crystal; symmetry; case; functional; remark; result
TaAl₃; I4/mmm; D022 structure, in biaxial tension in (001), equal strains in the plane, free along its normal; RPBE; not checked against measurements; "ideal biaxial strength (first maximum of the true stress) 20.0 GPa; biaxial ε_eng at σ_peak 14 %"
In-Ga-Zn oxide (amorphous, 1:3:6 metal atomic ratio); -; "Ga atom (bonded to 4 O; 2.56 Å from the defect) at interstitial H (charge +1; as a hydroxyl; nearest metals Zn at 2.3 Å, Ga at 2.5 Å, Ga at 2.6 Å, Zn at 2.7 Å and Ga at 3.1 Å)"; DFT-r2SCAN; "not checked against measurements; a learned potential made the glass; without the cell's charged background, about 0.2 eV higher per unit of positive charge; with the core hole its sign may differ"; "initial-state ΔBE(Ga 1s) vs. the Ga mean in the defect-free film 0.33 eV; Ga 1s BE shift (initial state only, same atom, defective minus pristine) 0.04 eV"
amorphous InGaZnO4 with 6.9 OH per nm²; -; band of the antisymmetric C-H stretch of CH3 bonded to C (4 modes per cell) at the reacting site before the step O-SiH2(NEt2)* + H2O → O-SiH2(OH)* + HNEt2 (earlier: SiH2(NEt2)2 binds at O-H and loses NEt2 as HNEt2), 1.2 nm² cell; r²SCAN+rVV10; "such values missed their lab check in r2SCAN+rVV10; one small patch, and a learned potential made the glass"; "intensity-weighted ⟨ν̃_harm⟩ 3096 1/cm; Morse estimate of the anharmonic vibrational wave number 2968 1/cm; harmonic band position after H → D exchange 2293 1/cm"
NiSi₂; Fm3̄m; random distribution of W on the Ni sublattice, 2.9 per 100 lattice sites, or 9% of the Ni sites; LDA on PBEsol geometries; -; N(EF) 0.28 states/(eV atom)
single B adatom on bare CoSi2(111), ending in a Si-Co-Si trilayer; -; -; r²SCAN+rVV10; -; "dTS(ad–Co), shortest, lowest-barrier hop 1.85 Å; adatom height at the transition state of the easiest hop, relative to the clean surface's outermost atom 0.64 Å; Bader charge at the saddle point of the lowest-barrier hop -0.84 e; Hirshfeld spin moment (absolute value) of the diffusing adatom at the top of the lowest hopping barrier 0.00 μB"
β-Ga₂O₃; -; Be_Ga-In_Ga associate, charge +1, spin 1, on the Ga site with 4 O at a mean 1.84 Å and the Ga site with 6 O at a mean 2.00 Å, about C1 symmetry, nucleus: In with 6 O at 2.06 to 2.26 Å, part of the defect, 2.26 Å from the atom with the most spin; DFT-HSE06; the isotropic part lacks core polarization; "¹¹⁵In HFC tensor principal value closest to zero -37.8 MHz; indium-115 hyperfine tensor eigenvalue with the second-largest absolute value -38.2 MHz; principal ¹¹⁵In hyperfine coupling constant of largest magnitude -40.3 MHz"
oxygen vacancy with 2 incorporated hydrogen atoms near the interface of amorphous La₂O₃ on amorphous SiO₂; -; 1.6 Å into the amorphous SiO2 from interface 1; DFT-HSE06; "one site in one model; a metastable level; the passivant doesn't stay bonded at the defect; its depth differs with its charge; this method missed its lab check"; (+2/+1) charge transition level above the VBM of amorphous La₂O₃ 4.53 eV
In-doped layered hexagonal GaN (8.33% of cation sites, layers held flat); -; clamped to the wurtzite phase's (0001) plane at 0% biaxial strain, one quasi-random Ga44In4N48 cell; r²SCAN+rVV10; -; "effective coordination number of gallium 3.1; mean Ga bond length 1.844 Å; effective coordination number of indium 3.6; mean In bond length 2.065 Å; effective coordination number of nitrogen 3.0; mean N bond length 1.851 Å"
CH3CH2CH2 adsorbed on Al/Cu-terminated η2-CuAl(001) (axes b < c < a); -; -; r²SCAN+rVV10//rev-vdW-DF2; the same calculation in rev-vdW-DF2 missed its lab check; reaction energy of formation from gaseous CH₄ and gaseous H₂ 1.41 eV
pre-reaction complex of the gas-phase insertion IrCl₃ + SiCl₂ → Ir(SiCl₃)Cl₂; -; triplet; ωB97X-D3(BJ); -; "Ir–Cl distance (bond broken in the reaction) 2.25 Å; Mayer bond order (MBO) of the Ir–Cl bond cleaved during the reaction 0.92; Ir-Si bond distance (bond that forms during the reaction) 2.17 Å; Ir–Si Mayer BO (bond made in the reaction) 1.38; Si-Cl bond distance (bond that forms during the reaction) 3.20 Å; Si–Cl Mayer BO (bond made in the reaction) 0.10"
gaseous Pt(MeCp); -; name: (methylcyclopentadienyl)platinum; G0W0@ωB97X-D3(BJ)//ωB97X-D3(BJ); not checked against measurements; "IE of occupied level 19, numbered from the top with degenerate levels merged 21.1 eV; IE of occupied level 20, numbered from the top with degenerate levels merged 22.4 eV; IE of occupied level 21, numbered from the top with degenerate levels merged 23.8 eV; IE of occupied level 22, numbered from the top with degenerate levels merged 26.5 eV"
zinc blende ZnS; F4̄3m; point defect Cᵢ; DFT-HSE06; "a lower state may be missing; the host's gap may be too narrow; this method missed its lab check"; "(+/0) donor level above the valence band 1.42 eV; (+/0) donor level below the conduction band 1.96 eV; (0/-) acceptor level above the valence band 2.54 eV; (0/-) acceptor level below the conduction band 0.84 eV; (-/2-) double acceptor level above the valence band 3.05 eV; (-/2-) double acceptor level below the conduction band 0.32 eV"
Sr and Si co-doped wurtzite AlN (4.17% and 4.17% of cation sites, respectively); -; stress-free, one quasi-random Al44Sr2Si2N48 cell, uniform polarization reversal through the layered hexagonal structure; DFT (LDA); "the same calculation in r2SCAN+rVV10 missed its lab check; real films switch at far lower fields"; "intrinsic coercive field from the maximum slope of the switching path, forward 31.6 MV/cm; intrinsic switching field from the maximum slope of the energy path, backward 32.4 MV/cm"
β-phase Si₃N₄(0001) at coverages of 6.0 NH₂ nm⁻² and 6.0 NH nm⁻²; -; "reaction N-SiHCl2* + NH2 → N-SiCl2* + NH3 (hydrogen abstraction by a radical; following N-H* + SiHCl3 → N-SiHCl2* + HCl; the grafted Si is bonded to one NH of the surface), 1.50 nm² cell"; r²SCAN+rVV10; charges from the smooth valence density; "q_Bader(reacting Si) at the TS 2.77 e; q_Bader(reacting H) at the TS -0.43 e; q_Bader(reacting N) at the TS -0.92 e"
first intermediate in the aqueous cleavage of the Si-O bond of Si(OH)3-OC2H5 (a cluster model of deposited SiO2) by HF; -; "3 further explicit waters, etchant at 1 mol/L, associative path; at this point: adduct"; B3LYP-D4/C-PCM; -; "Si–O(leaving group) distance 1.734 Å; new-bond length d(Si–F) 1.758 Å; bond angle between the newly attached and departing groups 177 °"
hafnon (HfSiO₄); -; point defect Cu_Hf, net spin 4 μB at charge +1 and 3 μB at charge 0; HISS; "the same atoms are lower as another defect; the spin is unsure; this method missed its lab check"; "(+/0) donor level above the valence band 1.14 eV; (+/0) donor level below the conduction band 7.07 eV"